At the AM05 level, a neutral Pt-on-Al antisite (8-fold site) in Al$_{2}$Ni$_{2}$PtRu in P4mm (calculated in a cell of 24 atoms) shows a mean density of states in a window of roughly ±0.4 eV centred on E$_{F}$ of 0.887 states/eV per atom.
At the LDA level, a Tl-for-In substitution in BiIn$_{2}$Mg in P4/mmm (1 of 16 replaced) shows a mean density of states in a window of roughly ±0.4 eV centred on E$_{F}$ of 0.419 states/eV per atom.